Computed values

Compound, System, Method, Remark, "Energy of removal at the most favourable site found, using surface ligands where any are needed [eV]"
initially clean Ru(0001) after adsorption of 4.0 I atoms per nm², "removal of one surface atom as Ru(g), 0.76 nm² surface cell", RPBE//r2SCAN+rVV10, not checked against measurements; an upper bound, 7.26
"HF-modified GaN(0001) (7.6 HF adsorbed per nm², top Ga initially 75% NH2-capped and 25% NH3-capped)", "removal of one surface atom as GaF3(g), 1.05 nm² surface cell", RPBE//r2SCAN+rVV10, not checked against measurements; an upper bound; the polar slab has an unscreened field, 5.55
initially clean W(110) after adsorption of 4.7 Br atoms per nm², "removal of one surface atom as WBr4(g), 0.85 nm² surface cell", r2SCAN+rVV10, not checked against measurements; an upper bound, 11.14
H-terminated 4H-SiC(000-1) (one H per top C) with 12.2 H per nm² replaced by Cl, "removal of one surface atom as SiCl(g), 0.98 nm² surface cell", r2SCAN+rVV10, "not checked against measurements; a rebuilt layer, which a real surface needn't reach; an upper bound; on the hexagonally stacked one of this polytype's two terraces", 6.46
"O/H-Ge(111) (one H atop every surface Ge, 7.2 O per nm²)", "removal of one surface atom as GeO(g), 1.25 nm² surface cell", rev-vdW-DF2//r2SCAN+rVV10, not checked against measurements; an upper bound, 3.24
"reconstructed hydroxylated tetragonal SrTiO3(001), SrO-terminated, with OH bridging two Sr and lattice OH, after adsorbing 6.6 HF per nm²", "removal of one surface atom as SrF2(g), 1.21 nm² surface cell", HSE06//r2SCAN+rVV10, "not checked against measurements; a rebuilt layer, which a real surface needn't reach; an upper bound", 3.71
"initially bare Si(111), with adatoms and rest atoms (2×2), after adsorbing 11.7 Br per nm²", "removal of one surface atom as SiBr3(g), 1.53 nm² cell", RPBE//r2SCAN+rVV10, "not checked against measurements; a rebuilt layer, which a real surface needn't reach; an upper bound; this coverage is unstable against its neighbours, or a lower structure was missed", -0.22
α-Al2O3(1-102) (initially bare) at a coverage of 8.2 HF/nm², "removal of one surface atom as H2O(g), 1.22 nm² surface cell", RPBE//r2SCAN+rVV10, not checked against measurements; an upper bound, 1.77
"hydroxylated monoclinic ZrO2 (001) surface with 7.5 bridging OH/nm², after uptake of 5.6 HF/nm²", "removal of one surface atom as H2O(g), 1.07 nm² surface cell", r2SCAN+rVV10, "not checked against measurements; a lower structure may exist; a rebuilt layer, which a real surface needn't reach; an upper bound", 1.16
initially clean Ag(111) after adsorption of 4.6 F atoms per nm², "removal of one surface atom as Ag(g), 0.86 nm² surface cell", RPBE//r2SCAN+rVV10, not checked against measurements; an upper bound, 2.06
"initially bare ZrN(100), after adsorbing 9.5 O per nm²", "removal of one surface atom as ZrO2(g), 0.84 nm² cell", r2SCAN+rVV10, "not checked against measurements; a rebuilt layer, which a real surface needn't reach; an upper bound; the slab may be too thin", 10.07
"HCl-modified AlN(0001) (4.0 HCl adsorbed per nm², top Al initially 75% NH2-capped and 25% NH3-capped)", "removal of one surface atom as AlCl3(g), 1.00 nm² surface cell", r2SCAN+rVV10, not checked against measurements; an upper bound; the polar slab has an unscreened field, 7.52